First-principles data

MS1 run on TaWMo3 (I4mm, #107) finished: volume per atom = 16.0 Å³/atom
DFT (PBEsol) run on ZrWB4 (Immm, #71) finished: volume per atom = 9.3 Å³/atom